Calculated properties

Zn4Au3 in #71 was studied in r²SCAN, where its electron occupation of the 5d subshell per gold atom equals 9.8, its centre of gravity of the occupied Au 5d states with respect to the Fermi energy equals -5.24 eV, its electron occupation of the 3d subshell per zinc atom equals 10 and its centre of gravity of the occupied Zn 3d states with respect to the Fermi energy equals -7.94 eV. KIF2 in R-3m was studied in r²SCAN, where its volume per atom equals 25.8 Å3/atom. Within r²SCAN, K3NaO(NO2)2 in Immm is found to have an electron effective mass along [100] of 4.7 m0, an electron effective mass along [010] of 5.0 m0 and a me* along c of 23 m0. Within r2SCAN shifted to the HSE06 gap, ReMgLi4O6 in #5 is found to have a refractive index along the b axis at 589 nm of 0.20, a refractive index at 589 nm for light polarized along a of 0.80 and a RI (λ = 589 nm, ⊥ ab plane) of 2.18. NaPuO3 in Pnma was studied in r²SCAN, where its me* along c equals 2.3 m0, its electron effective mass along [010] equals 2.5 m0 and its electron effective mass along [100] equals 3.0 m0. RbLiGeF6 in P312 was studied in r2SCAN + SOC, where its VB spin splitting equals 3 meV and its spin splitting of the conduction band equals 0.00 meV. Within r²SCAN, CuNi in #8 is found to have a 11 component of the elastic stiffness tensor in Voigt notation of 284 GPa, a 12 component of the elastic stiffness tensor in Voigt notation of 118 GPa, a 13 component of the elastic stiffness tensor in Voigt notation of 147 GPa, a 22 component of the elastic stiffness tensor in Voigt notation of 299 GPa, a 23 component of the elastic stiffness tensor in Voigt notation of 153 GPa and a 33 component of the elastic stiffness tensor in Voigt notation of 271 GPa. Within r²SCAN, NpRb5O6 in #12 is found to have a ΔEf of -2.16 eV per atom. Within r2SCAN+rVV10, NpCdRbTe3 in #11 is found to have an average QTAIM atomic volume of Rb of 29.7 Å^3, an average QTAIM atomic volume of Cd of 22.4 Å^3, an average QTAIM atomic volume of Np of 23.9 Å^3 and an average QTAIM atomic volume of Te of 48.2 Å^3. CoMgSc4 in #216 was studied in r²SCAN, where its magnetization M equals 0.16 μB/atom. AgPtF4 in I4/mcm was studied in r²SCAN, where its electron occupation of the 4d subshell per silver atom equals 9.9, its occupied Ag 4d band centre relative to the VBM equals -0.89 eV, its electron occupation of the 5d subshell per platinum atom equals 7.8, its occupied Pt 5d band centre relative to the VBM equals -2.78 eV, its electron occupation of the 2p subshell per fluorine atom equals 5.6 and its occupied F 2p band centre relative to the VBM equals -4.71 eV. NiPd8Al2 in Immm was studied in r²SCAN, where its electric field gradient Vzz at Ni equals -4.89 ×10²¹ V/m², its nickel electric field gradient (EFG) asymmetry parameter equals 0.24, its Ni NQCC (absolute value) equals 19.1 MHz, its highest ν_NQR(Ni) equals 9.67 MHz, its electric field gradient Vzz at Al equals 0.37 ×10²¹ V/m² and its aluminum electric field gradient (EFG) asymmetry parameter equals 0.90.